Simulation summary

| crystal | symmetry | case | method | result |
|---|---|---|---|---|
| AlGa6N2P5 | Cm | Mg(Ga) (site 3 of 6), 1 out of 12 | SOGGA | calculated largest spacing between adjacent energy levels near the Fermi level 0.616 eV; calculated energy gap between occupied and unoccupied states 0.000 eV |
| Hf3N(11-20) surface | P6322 | 8.3 Å thick film | HSE06 hybrid DFT | work function 3.36 eV |
| SnPd5(100) surface | C2/m | 16.5 Å thick film | PET-OMat-S (machine-learned potential) | surface energy γ 1.39 J/m2 |
| RuSc6Ge2 | P-62m | - | DFT (PBEsol) | elastic modulus C33 127.9 GPa; elastic modulus C44 63.33 GPa; Voigt-Reuss-Hill Poisson ratio ν_VRH 0.269; speed of sound (longitudinal, polycrystalline) 5.674 km/s; transverse acoustic velocity vT in polycrystalline form 3.189 km/s; Debye temperature from elastic constants 390.4 K |